When ordered Cd0.5Hg0.5Se (Cm, No. 8) is calculated with DFT-PBEsol, the Voigt–Reuss–Hill shear modulus is 14.72 GPa, the Young's modulus (Voigt–Reuss–Hill average) is 40.35 GPa, the ν_VRH is 0.370, the longitudinal sound speed in the polycrystalline material is 3.236 km/s, the shear sound speed (polycrystalline) is 1.468 km/s and the Debye characteristic temperature from elastic data is 161.1 K.

When SrZnIn3 (Fmm2, No. 42) is calculated with PET-OMat-S (machine-learned potential), the Voigt–Reuss–Hill shear modulus is 19.24 GPa, the Young's modulus (Voigt–Reuss–Hill average) is 49.56 GPa, the ν_VRH is 0.288, the longitudinal sound speed in the polycrystalline material is 3.241 km/s, the shear sound speed (polycrystalline) is 1.768 km/s and the Debye characteristic temperature from elastic data is 196.1 K.